Computed values

## PtAs2 in Pa-3, S substituting for As, 3.12% S
DFT (PBE) results
lattice constant a: 6.061 Å
average bond length at the dopant site (4 nearest neighbors): 2.480 Å
relative change in volume per atom: 0.126 %

## B2 NiAl (110), 18.4 Å film
DFT (PBEsol) results
density of states within about 0.2 eV of the Fermi energy: 0.466 states/eV per atom

## Al₅InP₃As₃ in Cm, No. 8
B3LYP results
remark: doubtful: it includes the strain energy of another functional's geometry
mixing energy relative to In₂PAs and Al₂PAs in the Cm structure: 10.72 meV atom⁻¹

## Ni2GeSi in P21, (100) surface, 13.8 Å film
DFT-LDA results
remark: doubtful: it includes the strain energy of another functional's geometry
surface energy σ: 0.9 J/m^2